crystal  symmetry  system  theory  remark  result
AuGeAs2  I-42d  neutral Au vacancy, 32-atom cell, from the pure elements  TM  doubtful: it includes the strain energy of another functional's geometry  energy of formation 0.71 eV
Hf2GeSb  R3m  Ga substituting for Sb, 1 in 13  DFT-r2SCAN  -  substitution energy 1.62 eV
RuRhCr2P4  No. 6  -  DFT-r2SCAN  not the ground state; doubtful: it relaxed to a cell whose proportions differ from the given one's by over 8%  electronic density of states near the Fermi level (within about 0.4 eV) 0.416 states/eV per atom; near-EF spin polarization -16.50 %; polycrystalline shear modulus in the Voigt-Reuss-Hill approximation 93.16 GPa; VRH Young's modulus 230.6 GPa; highest phonon frequency at q = 0 for the cell used in the calculation 394.3 1/cm; maximum atom-resolved spin moment 2.371 Bohr magnetons
CoAg2Cu3  No. 164  -  EAM (force field)  -  mean atomic volume 13.9 Å³ per atom
Nb4GaSb2  No. 140  -  GAM  -  electronic density of states near the Fermi level (within about 0.4 eV) 0.519 states/eV per atom
Y4ZnAl3  P4/mmm  (110) surface, 12.4 Å film  DFT-r2SCAN  -  mean nearest-neighbour distance 3.076 angstrom; slab thickness between the outermost nuclei 10.40 angstrom; closest atom–atom distance 3.011 angstrom
MgYPd  No. 62  (001) face, slab thickness = 17.1 Å  DFT-r2SCAN  -  surface energy 1.22 J/m²
InSn2Te4  I-42d  (110) surface, 7.4 Å film  MS-PBEl  -  electron work function 4.68 eV
Cs3Na3As2  No. 166  Si(As) center, 1 out of 8  RS-DDH  doubtful: the cell's symmetry or starting geometry may have kept it from a lower structure  calculated HOMO-LUMO gap 0.475 eV
Ti4O5  I4/m  C substituting for O (5-fold site), 20% C  SG4  -  electronic density of states near the Fermi level (within about 0.4 eV) 0.348 states/eV per atom
Ag2CuSbTe4  I-42m  -  r²SCAN+rVV10  -  electronic density of states near the Fermi level (within about 0.4 eV) 0.402 states/eV per atom
ZrGaAl2  No. 139  neutral Ga(Al) center, simulation box of 36 atoms  r²SCAN+SOC  -  electronic density of states near the Fermi level (within about 0.4 eV) 0.303 states/eV per atom